According to MACE-MPA-0+D3(BJ) (machine-learned potential), trigonal Hf2SSe3 (#156) (biaxially strained by -1% in the (0001) plane) has a lowest zone-center optical phonon frequency (negative if imaginary) of 24.06 cm^-1. According to DFT (PBE), tetragonal Ag-Cu-Sn compound AgCu2Sn (#123) has a lowest zone-center optical phonon frequency (negative if imaginary) of 41.65 cm^-1. At the rVV10 level, trigonal tellurium (#154) (biaxially strained by -2.25% in the (0001) plane) shows a lowest zone-center optical phonon frequency (negative if imaginary) of 77.00 cm^-1. According to r2SCAN meta-GGA, cubic rubidium sulfide has a lowest zone-center optical phonon frequency (negative if imaginary) of 81.78 cm^-1. At the PET-MAD-S 1.6 (machine-learned potential) level, cubic silver copper palladium antimonide (AgCuPdSb) (#216) (at the lattice parameters of AgCuPdAl) shows a lowest zone-center optical phonon frequency (negative if imaginary) of 143.1 cm^-1. According to PET-OMAD-S (machine-learned potential), hexagonal Na3Sb (P63/mmc) (+1.6% biaxial strain in the (0001) plane) has a lowest zone-center optical phonon frequency (negative if imaginary) of 43.55 cm^-1. At the PET-OMat-S (machine-learned potential) level, monoclinic Co4GeSi3 (#4) shows a lowest zone-center optical phonon frequency (negative if imaginary) of 119.7 cm^-1. At the DFT (PBEsol) level, Ruddlesden-Popper Sr2TiO4 (I4/mmm) (at 10 GPa) shows a lowest zone-center optical phonon frequency (negative if imaginary) of 133.2 cm^-1.